DFT results

At the r²SCAN level, CaCd7O8 (space group P-6m2) shows a lattice thermal conductivity along a at 300 K by the Boltzmann equation in r2SCAN of 7.86 W/(m K), a lattice thermal conductivity along b at 300 K by the Boltzmann equation in r2SCAN of 7.86 W/(m K), a lattice thermal conductivity along c at 300 K by the Boltzmann equation in r2SCAN of 17.93 W/(m K), a free path beyond which half of the heat is carried at 300 K by the Boltzmann equation in r2SCAN of 75.5 nm, a mean lattice thermal conductivity with one isotope of each element at 300 K by the Boltzmann equation in r2SCAN of 11.41 W/(m K) and a share of the heat-carrying phonons' scattering that is by four-phonon collisions at 300 K by the Boltzmann equation in r2SCAN of 14.2 %.
According to r2SCAN+rVV10, TlEr3Te2 (space group Immm) (remark: without scattering by electrons; metallic, and in good metals electrons carry most of the heat; the lattice part leaves out scattering by electrons, so may be too high) has a lattice thermal conductivity along a at 300 K by the Boltzmann equation in r2SCAN of 8.58 W/(m K), a lattice thermal conductivity along b at 300 K by the Boltzmann equation in r2SCAN of 16.22 W/(m K), a lattice thermal conductivity along c at 300 K by the Boltzmann equation in r2SCAN of 7.97 W/(m K), a mean lattice thermal conductivity with one isotope of each element at 300 K by the Boltzmann equation in r2SCAN of 11.08 W/(m K) and a lattice thermal conductivity in its best direction at 300 K by the Boltzmann equation in r2SCAN of 16.22 W/(m K).